Compound; Symmetry; Case; Theory; Substitution energy E_sub [eV]
Al1 As4 In3; Cm, No. 8; Fe substituting for Al (site 2 of 2), substituted fraction x = 1/6; DFT-r2SCAN; 1.92
C1 Mo2 Si2 Sr1; P4/mmm, No. 123; P substituting for C, substituted fraction x = 1/4; DFT-r2SCAN; 0.22
rock salt YN; Fm-3m, No. 225; La substituting for Y, substituted fraction x = 1/27; PET-OMat-S (machine-learned potential); 1.26
Ag2 S3 Si1; P21/c, No. 14; Se substituting for S (site 3 of 3), substituted fraction x = 1/12; DFT-HSE06; 0.21